Computed values

hexagonal boron nitride, nitrogen-on-boron antisite defect adjacent to a substitutional aluminum impurity at the boron site, at the measured lattice, charge +1, spin 1/2, about C1 symmetry, nucleus: B with 3 N at 1.43 to 1.47 Å, 2.48 Å from the atom with the most spin by r2SCAN on HSE06 geometries (remark: in a test radical the isotropic part was over 25% off the all-electron value) -> isotropic ¹¹B hyperfine coupling a -2.88 MHz, axial ¹¹B hyperfine coupling b (A∥ = a + 2b) -0.74 MHz